Computed values

| formula | method | remark | result |
|---|---|---|---|
| cyclo[CH(SiI2)CHCHCHCH](ad) → C5H5(ad) + SiI2(ad) step on the Si termination of C49-TiSi2(021) (unit cell with a < c < b) | harmonic transition-state theory on r2SCAN+rVV10//rev-vdW-DF2 | the same calculation in rev-vdW-DF2 missed its lab check on barriers | log₁₀ of the forward rate constant k_f (s⁻¹) at 200 °C -0.1; log₁₀ of the forward rate constant k_f (s⁻¹) at 300 °C 2.6; log₁₀ of the forward rate constant k_f (s⁻¹) at 400 °C 4.6 |
| surface reaction MoF6_ads + Si_ads → MoF5_ads + SiF_ads on Si-terminated Mo3Si(110) | harmonic transition-state theory on r2SCAN+rVV10//rev-vdW-DF2 | the same calculation in rev-vdW-DF2 missed its lab check on barriers | common logarithm of the rate constant of the forward reaction in s⁻¹ per site, at 200 °C and unit coverages 1.4; common logarithm of the rate constant of the forward reaction in s⁻¹ per site, at 300 °C and unit coverages 3.3; common logarithm of the rate constant of the forward reaction in s⁻¹ per site, at 400 °C and unit coverages 4.6; lg(k_rev/s⁻¹) at 300 °C, site-normalised, unit coverages -4.3 |
| CH2CH(a) → C2H2(a) + H(a) on the Mo(321) facet | harmonic transition-state theory on rev-vdW-DF2 | this method missed its lab check on barriers | log₁₀ of the forward rate constant k_f (s⁻¹) at 200 °C 11.1; log₁₀ of the forward rate constant k_f (s⁻¹) at 300 °C 11.5; log₁₀ of the forward rate constant k_f (s⁻¹) at 400 °C 11.8; lg(k_rev/s⁻¹) at 300 °C, site-normalised, unit coverages 2.6 |
| RhF4(a) → RhF3(a) + F(a) on the Rh(111) facet | harmonic transition-state theory on RPBE//rev-vdW-DF2 | - | log₁₀ of the forward rate constant k_f (s⁻¹) at 200 °C 8.6; log₁₀ of the forward rate constant k_f (s⁻¹) at 300 °C 9.5; log₁₀ of the forward rate constant k_f (s⁻¹) at 400 °C 10.1; lg(k_rev/s⁻¹) at 300 °C, site-normalised, unit coverages 8.7 |
| surface reaction CCHCHC(CH)CHC_ads → CCHCHCCHC_ads + CH_ads over Ru(0001) | harmonic transition-state theory on r2SCAN+rVV10//rev-vdW-DF2 | the same calculation in rev-vdW-DF2 missed its lab check on barriers | log₁₀ of the forward rate constant k_f (s⁻¹) at 200 °C 5.9; log₁₀ of the forward rate constant k_f (s⁻¹) at 300 °C 7.2; log₁₀ of the forward rate constant k_f (s⁻¹) at 400 °C 8.2; lg(k_rev/s⁻¹) at 300 °C, site-normalised, unit coverages 2.1 |
| SiHCH3* → CH3* + SiH* step on the Si-terminated ZrSi2(021) slab (bulk axes ordered c < a < b) | harmonic transition-state theory on RPBE//rev-vdW-DF2 | - | log₁₀ of the forward rate constant k_f (s⁻¹) at 200 °C -3.7; log₁₀ of the forward rate constant k_f (s⁻¹) at 300 °C -0.9; log₁₀ of the forward rate constant k_f (s⁻¹) at 400 °C 1.1; lg(k_rev/s⁻¹) at 300 °C, site-normalised, unit coverages -3.3 |
| AlBr2(a) → AlBr(a) + Br(a) on the W(110) facet | harmonic transition-state theory on rev-vdW-DF2 | this method missed its lab check on barriers; a bond is so stretched that an adsorbate may be little more than its pieces; the barrier may be far too high, as the path may not begin at the reactant's lowest pose; the path may not begin at the reactant's pose; the saddle is mainly another motion than the bond's breaking | log₁₀ of the forward rate constant k_f (s⁻¹) at 200 °C 8.1; log₁₀ of the forward rate constant k_f (s⁻¹) at 300 °C 8.8; log₁₀ of the forward rate constant k_f (s⁻¹) at 400 °C 9.3 |
| reaction CHCHCHCHCCHC* + O* → CCHCHCHCCHC* + OH* on the Ni(111) surface | harmonic transition-state theory on RPBE//rev-vdW-DF2 | - | common logarithm of the rate constant of the forward reaction in s⁻¹ per site, at 200 °C and unit coverages 1.5; common logarithm of the rate constant of the forward reaction in s⁻¹ per site, at 300 °C and unit coverages 3.6; common logarithm of the rate constant of the forward reaction in s⁻¹ per site, at 400 °C and unit coverages 5.0; lg(k_rev/s⁻¹) at 300 °C, site-normalised, unit coverages 4.1 |